First-principles data

Within RPBE, tetragonal NiAl2 (space group No. 139) (ε_biax = -1% in the (001) plane) is found to have a volume per atom of 13.5 A^3/atom.